Computed values

LaYSc2Zn2In2 (P-4m2) by PBEsol (remark: doubtful: the cell and its end members may not have kept one structure) → ΔE_mix vs. P42/mmc YScZnIn and P42/mmc LaScZnIn -2.777 meV per atom